AlMn2V6 (C2/m); r2SCAN; V 3d orbital occupancy per atom 4.0; mean energy of the filled vanadium 3d states measured from the Fermi level -1.47 eV; Mn 3d orbital occupancy per atom 5.8; mean energy of the filled manganese 3d states measured from the Fermi level -2.25 eV; Al 3p orbital occupancy per atom 2.6; mean energy of the filled aluminum 3p states measured from the Fermi level -2.97 eV
ReCeRa2O6 (Fm-3m); HSE06; largest sphere-integrated Re moment magnitude 1.37 Bohr magnetons
SnTi3O (Pm-3m); r2SCAN; Ti 3d orbital occupancy per atom 2.9; mean energy of the filled titanium 3d states measured from the Fermi level -1.91 eV; Sn 5s orbital occupancy per atom 1.4; mean energy of the filled tin 5s states measured from the Fermi level -8.67 eV; Sn 5p orbital occupancy per atom 3.3; mean energy of the filled tin 5p states measured from the Fermi level -3.44 eV
IrNiSe4 (P2/m); r2SCAN+rVV10; bare intraband plasma frequency ħω_p 3.20 eV; smallest principal Drude plasma energy ħω_p 2.07 eV; position of the lowest plasmon resonance 21.72 eV; −Re(ε)/Im(ε) at a wavelength of 633 nm 0.17; absorptance averaged over the solar spectrum in the opaque limit 45 %; T_lum (film thickness 10 nm) 28 %